Formula	Symmetry	Case	Method	Remark	Energy per atom relative to the bulk crystal at 0 K [eV/atom]	Excess energy normalized by the nominal surface area at 0 K [J/m²]
Pt2Si	I4/mmm	free-standing 0.45 nm diameter [001] nanowire, 6 atoms per repeat, as Pt4Si2	RPBE on rescaled r2SCAN geometries	not checked against measurements; partly reconstructed from the ideal cut	1.095	1.23
Ni	Fm-3m	free-standing 0.61 nm diameter [110] nanowire, 7 atoms per repeat	DFT-PBEsol	not checked against measurements	1.188	2.82
orthorhombic dinickel silicide	Pnma	suspended (010)-oriented film, 0.74 nm in thickness,, 4 atomic layers	PBEsol on rescaled r2SCAN geometries	not checked against measurements	0.410	2.28